crystal	space group	theory	result
trigonal CGaMoTa	P-3m1	r2SCAN	formation energy from the elements -0.35 eV/atom
orthorhombic Co2Si3Y3	Cmcm	r2SCAN	orbital-resolved DOS at EF for Y 4d (eV⁻¹ per Y atom) 0.31; orbital-resolved DOS at EF for Co 3d (eV⁻¹ per Co atom) 0.50; orbital-resolved DOS at EF for Si 3p (eV⁻¹ per Si atom) 0.15
monoclinic Ag4BeF6	Cc	r2SCAN	average Bader charge of Ag 0.75 e; average Bader charge of Be 1.78 e; average Bader charge of F -0.80 e
orthorhombic FNiSb	Pmn21	r2SCAN	G 25.6 GPa; Young's modulus 67.0 GPa; Poisson's ratio σ 0.31; ρ 6.53 g/cm^3; bulk modulus (K) 57.2 GPa; universal anisotropy index A^U 0.77
orthorhombic AsPRu	Pmn21	r²SCAN shifted to the HSE06 gap	n∞ 4.02; electronic contribution to the dielectric constant 16.2; n(589 nm) 5.15; Δn (long-wavelength limit) 0.416; optical birefringence at 589 nm 0.938; direct optical absorption onset E_onset at 1 μm⁻¹ 1.69 eV
NbNiRuRh	Pmmm	r2SCAN	unscreened free-carrier plasma energy ħω_p 5.26 eV; lowest of the three principal unscreened plasma energies 4.51 eV; lowest plasmon frequency 9.64 eV; solar absorptance at zero transmittance 34 %; luminous transmittance of a 10 nm thick film 8 %; hyperbolic window width 0.00 eV
monoclinic Al3Mn2Si2	Cm	r2SCAN	Mn 3d electron count per atom (filled states) 6.2; Mn 3d-band center vs. EF (occupied states) -1.58 eV; Al 3p electron count per atom (filled states) 2.1; Al 3p-band center vs. EF (occupied states) -4.12 eV; Si 3p electron count per atom (filled states) 2.8; Si 3p-band center vs. EF (occupied states) -4.77 eV
MgRuO4	P21/c	r2SCAN	G 79.7 GPa; Young's modulus 203 GPa; Poisson's ratio σ 0.28; ρ 4.90 g/cm^3; bulk modulus (K) 146 GPa; universal anisotropy index A^U 2.6
RbFeH4	C2/m	r²SCAN shifted to the HSE06 gap	refractive index n in the crystallographic c direction at λ = 589 nm 1.21; n(589 nm) at 21° from the a axis 1.99; refractive index n at 18° from [010] (λ = 589 nm) 2.03
tetragonal LaMn4Si2	P42/mnm	r2SCAN	C11 140 GPa; C12 52.8 GPa; C13 45.4 GPa; C33 154 GPa; C44 77.7 GPa; C66 75.0 GPa
EuCo2As2	I4/mmm	r2SCAN	orbital-resolved DOS at EF for Eu 5d (eV⁻¹ per Eu atom) 0.32; orbital-resolved DOS at EF for Eu 4f (eV⁻¹ per Eu atom) 0.59; orbital-resolved DOS at EF for Co 3d (eV⁻¹ per Co atom) 0.56; orbital-resolved DOS at EF for As 4s (eV⁻¹ per As atom) 0.030; orbital-resolved DOS at EF for As 4p (eV⁻¹ per As atom) 0.18
ScNi5Al4	P4/mmm	r2SCAN	atomic volume 12.5 Å³ per atom
orthorhombic Ca2N5NbW	Cmc21	r2SCAN	m*_DOS (electrons) 3.0 m_0; effective conduction band density of states (300 K) 1.3e+20 per cm³; energy separation between the two lowest conduction bands 0.00 eV; effective mass of a hole (m*h) 1.8 m_0; hole DOS effective mass 3.3 m_0; effective valence band density of states (300 K) 1.5e+20 per cm³
C3H4CuN3S	P21/c	r²SCAN+rVV10	H 1s electron count per atom (filled states) 0.6; barycentre of the filled part of the H 1s band referenced to the valence band edge Ev -7.68 eV; S 3p electron count per atom (filled states) 4.5; barycentre of the filled part of the S 3p band referenced to the valence band edge Ev -3.92 eV
rhombohedral MgNi4Ti3	R-3m	r2SCAN	ρλ along the worst axis 24.0 ×10⁻¹⁶ Ω m²
Y3RuPt2InSn2	Amm2	r2SCAN	plasma energy ħω_p 3.26 eV; Fermi-surface rms average of vF 3.49 ×10⁵ m/s; ρλ 17.5 ×10⁻¹⁶ Ω m²; lowest Drude plasma frequency 2.72 eV; largest principal value of ωp 3.91 eV; best-axis ρλ 11.8 ×10⁻¹⁶ Ω m²